| crystal | symmetry | system | method | mean outward shift of the defect site's first shell of neighbours [Å] | largest shift of a host atom [Å] |
|---|---|---|---|---|---|
| TaSiC2 | P63mc | neutral antisite Si on the C sublattice (Si_C) (3-fold site), periodic cell with 32 atoms | DFT (PBE) | 0.139 | 0.798 |